| crystal | case | theory | remark | solution energy (taking up hexagonal Nd2O3 and giving off monoclinic HfO2) [eV per Nd] | change in the vacuum level difference across the slab relative to the undoped slab (surface closer to the dopants minus surface farther away) [eV] |
|---|---|---|---|---|---|
| vacuum-separated HfO<sub>2</sub> (-111) slab containing 6 cation layers and constructed from the monoclinic structure (space group P21/c) | adsorbate-free, 2 Nd substituted for Hf and 1 O removed per 44 Å² cell, Nd at surface cation sites | PBEsol on r2SCAN+rVV10 geometries | not checked against measurements | -0.483 | -1.37 |